Simulation summary

Sr<sub>10</sub>N<sub>5</sub>BrCl<sub>4</sub> (R-3m)
functional: DFT (r2SCAN)
r2SCAN gap without the coupling: 2.22 eV

Cs<sub>3</sub>Cu<sub>3</sub>As<sub>2</sub> (R-3m)
functional: DFT (r2SCAN)
r2SCAN gap without the coupling: 1.48 eV

C14H14CdN4S2 (P21/c)
functional: DFT (r2SCAN)
r2SCAN gap without the coupling: 3.92 eV

C<sub>4</sub>H<sub>9</sub>NO<sub>2</sub> (C2/c)
functional: DFT (r2SCAN)
r2SCAN gap without the coupling: 5.50 eV